Crystal	Space group	Method	Result
BaAu2Zn4	Pnma	r2SCAN meta-GGA	average QTAIM charge of Ba 1.30 e; average QTAIM charge of Au -1.08 e; average QTAIM charge of Zn 0.22 e
ZrZnSb2	Amm2	r2SCAN meta-GGA	average QTAIM charge of Zr 1.45 e; average QTAIM charge of Zn -0.01 e; average QTAIM charge of Sb -0.72 e
ordered Sr0.2Ca0.8Pd	P4/mmm	r2SCAN meta-GGA	average QTAIM charge of Sr 1.28 e; average QTAIM charge of Ca 1.34 e; average QTAIM charge of Pd -1.33 e
Zn2(AsO4)(OH)	Pnnm	r2SCAN meta-GGA	average QTAIM charge of Zn 1.42 e; average QTAIM charge of H 0.59 e; average QTAIM charge of As 2.83 e; average QTAIM charge of O -1.25 e